First-principles data

formula & symmetry & system & theory & metastable transition level above valence band (+1/0) [eV] & metastable transition level above valence band (0/-1) [eV] \\
\hline
α-Al2O3 & R-3c & La on Al's site next to interstitial H & r2SCAN & 5.53 & 4.06 \\